Simulation summary

crystal	case	method	remark	base-10 logarithm of the per-site net rate in s⁻¹ at 150 °C, assuming no competing reactions	base-10 logarithm of the per-site net rate in s⁻¹ at 250 °C, assuming no competing reactions	base-10 logarithm of the per-site net rate in s⁻¹ at 350 °C, assuming no competing reactions
dehydrated a-SiO2 (1.4 free OH nm⁻², strained and exposed Si)	reaction Ru(tmm)(CO)3 → Ru(tmm)(CO)2* + CO (Ru(tmm)(CO)3 = tricarbonyl(trimethylenemethane)ruthenium) at a full inhibitor layer of aniline (bound by aniline → C6H6N* + H*; 1.4 per nm²), 1.45 nm² cell, gas at 10 Pa	transition-state theory on optB88-vdW//r2SCAN+rVV10	not checked against measurements; an unconfirmed saddle; one patch of a glass that a learned potential made; the slab has a lower form; with estimated vibrations	-11.9	-9.8	-8.4